First-principles data

We ran r2SCAN+rVV10 on Ca<sub>3</sub>MoO<sub>6</sub> (P2<sub>1</sub>/c) and found that its ΔH<sub>f</sub> is -3.0 eV/atom.

When A15 W<sub>3</sub>Si is calculated with r2SCAN, the ΔH<sub>f</sub> is 0.0 eV/atom.

When ZrGa<sub>15</sub>Bi<sub>8</sub>P<sub>8</sub> (C2) is calculated with r2SCAN+rVV10, the ΔH<sub>f</sub> is -0.2 eV/atom.

When B20 CoGe (P213) is calculated with r2SCAN, the ΔH<sub>f</sub> is 0.0 eV/atom.

We ran r2SCAN on Rh<sub>5</sub>B<sub>2</sub> (C2/c) and found that its ΔH<sub>f</sub> is -0.2 eV/atom.

When YTaC<sub>2</sub> (Pnma) is calculated with r2SCAN, the ΔH<sub>f</sub> is -0.6 eV/atom.

We ran r2SCAN on ordered ScIn<sub>0.75</sub>Ga<sub>0.25</sub> (P4/mmm) and found that its ΔH<sub>f</sub> is -0.6 eV/atom.

When Ta<sub>5</sub>Be<sub>2</sub>As (I4/mcm) is calculated with r2SCAN, the ΔH<sub>f</sub> is -0.4 eV/atom.